Computed values

amorphous TiO2 with 4.1 OH per nm², inhibitor layer of aniline (bound by aniline + OH* → C6H6N* + H2O), 1.46 nm² cell / r2SCAN+rVV10 (remark: this method missed its lab check on layers' densities and losses; one patch of a glass that a learned potential made; the full layer is unfavourable at 200 °C and 100 Pa) / reaction energy per added molecule (from 2 to 2.7 per nm²) 0.55 eV / reaction energy per added molecule (from 2.7 to 3.4 per nm²) 0.65 eV
Al(CH$_{3}$)$_{2}$Br* → Al(CH$_{3}$)Br* + CH$_{3}$* on Mo(111) / optB88-vdW//rev-vdW-DF2 (remark: the same calculation in rev-vdW-DF2 missed its lab check) / activation barrier from the adsorbed reactant 0.53 eV / energy of the transition state relative to the gas-phase reactant -2.70 eV